compound	symmetry	system	functional	remark	magnetic moment [μB per atom]
PdNi4Cu4	I4/mmm	-	optPBE-vdW	-	0.1
NdO₂ (neodymium dioxide)	C2/m	-	PBEsol+SOC	-	1.0
VPt₃	-	film, in (001) orientation,, t_film ≈ 9 Å, surface ∥ parent {0001}_hex, Pd replacing the outermost Pt	DFT-r2SCAN	doubtful	0.1
SrCuMnTe3	P21/m	(010) surface, 8.3 Å film	r²SCAN+rVV10	-	0.7
WCoPt₂(100)	I4/mmm	d_slab = 3.8 Å	DFT-HSE06	-	0.5
In4TiVF2Cl8	I4/mmm	-	DFT-HSE06	-	0.2
TiCrMnAl	F4̄3m	-	DFT-r2SCAN	doubtful	1.0
Co2Ag2Cu3	C2/m	-	optPBE-vdW	-	0.4
ZrMnZnCu₃	R3m	-	DFT (LDA)	-	0.5
CuCo₂As₂O₈(001)	P1̄	d_slab = 18.7 Å	HISS	-	0.5
RhCo(110)	P4mm	d_slab = 5.5 Å	DFT-HSE06	-	1.7
FeAsO₄ (ferric arsenate)	Pmn2₁	(100) slab, d_slab = 11.6 Å	TASK	not the ground state	0.8
Pu₃Ga(111)	Pm3̄m	d_slab = 5.1 Å	PBEsol+SOC	not the ground state	3.9
Sc₂MnFeCGe₂(010)	Cm	d_slab = 7.3 Å	DFT-HSE06	-	0.7
Fe₆Ge₂P	P6̄2m	-	DFT-r2SCAN	-	1.4
Fe₃Co₆Ni₂Pd₄	Cm	-	DFT-r2SCAN	-	1.5